DFT results

Within hybrid DFT (HSE06), a neutral Pd vacancy in cubic MgPt$_6$Pd (No. 225) (32-atom simulation cell) is found to have a density of states N(E) averaged over approximately E$_F$ ± 0.4 eV of 0.708 states/eV per atom.